Task: estimate the scalar-relativistic CCSD(T) result for an isolated Zn⁰–Ag⁰ atom pair (lowest electronic state found, head-on collision, by centre-of-mass energy) (remark: not checked against measurements).
Answer: closest-approach distance at 1 eV 2.000 Å, closest-approach distance at 3 eV 1.832 Å, closest-approach distance at 10 eV 1.599 Å, closest-approach distance at 30 eV 1.364 Å and closest-approach distance at 100 eV 1.103 Å

Task: estimate the scalar-relativistic r²SCAN result for an isolated C⁰–Sc⁰ atom pair (lowest electronic state found, the interaction energy over the bare nuclei's repulsion) (remark: not checked against measurements).
Answer: φ(r = 0.8 Å) 0.0269, φ(r = 0.9 Å) 0.0167, φ(r = 1 Å) 0.0100, φ(r = 1.1 Å) 0.00560, φ(r = 1.2 Å) 0.00264 and φ(r = 1.3 Å) 0.000554

Q: What does RPBE//r²SCAN+rVV10 give for F-adsorbed Cu(110) (θ = 2.8 F/nm², initially adsorbate-free surface) (0.72 nm² cell) (remark: r2SCAN+rVV10 missed its lab check on level shifts)?
A: The vacuum level relative to the Fermi level is 5.25 eV and the ΔWF vs. unmodified surface is 0.96 eV.

Task: estimate the rev-vdW-DF2 result for an ordered monolayer of the carboxylic acid C12H22O2 (R-COOH → RCOO* + H*, R = undec-10-enyl, H* on a surface anion) on clean monoclinic HfO2(-111) (4.58 molecules per nm², 2 per cell).
Answer: number of gauche defects in the chains 0 per cell, number of adsorbate–surface bonds averaged over the molecules 1.5 per molecule and mean d(O_mol–Hf_surf) 2.18 Å

Q: What does B2GP-PLYP-D3(BJ)//ωB97X-D3(BJ) give for the Ir(CO)⁻ + C2H4 channel of dissociative attachment to Ir(C2H4)(CO) in the gas phase (remark: not checked against measurements; includes a large, rough spin-orbit shift)?
A: The 0 K thermochemical threshold energy is 0.22 eV.

Task: estimate the rev-vdW-DF2//r²SCAN+rVV10 result for (cyclopentadienyl)tris(dimethylamido)hafnium adsorbed on a full inhibitor layer of trichloro(propyl)silane (bound by Si(nPr)Cl3 → SiC3H7Cl* + 2 Cl*; 1.3 per nm²), less one molecule per cell, on bare (0001) face of ruthenium (1.57 nm² cell) (remark: not checked against measurements; the inhibitors move aside, over an unknown barrier).
Answer: adsorption energy of the intact molecule, negative when bound -2.96 eV

Task: estimate the scalar-relativistic r²SCAN result for an isolated Ne⁰–Kr⁰ atom pair (lowest electronic state found, classical scattering by the repulsive part of the potential, by centre-of-mass energy) (remark: this method missed its lab check on noble gases' repulsion below 80 eV).
Answer: MTCS at 100 eV 3.06 Å², MTCS at 300 eV 1.75 Å², MTCS at 1000 eV 0.852 Å² and MTCS at 3000 eV 0.382 Å²

Q: What does r²SCAN+rVV10 give for a Pca2_1 ZrO2 (110) slab in vacuum (8 cation layers) (polar axis c, with 1 × (O replaced by 2 Cl) on each face per 37 Å² cell) (remark: not checked against measurements)?
A: The polar displacement at the film centre normalised to bulk, projected on the bulk polarisation direction is 88 %, the abs. IP polar displacement, cations vs. anions, film center is 0.253 Å and the out-of-plane polar displacement of cations relative to anions at the film centre (magnitude) is 0.000 Å.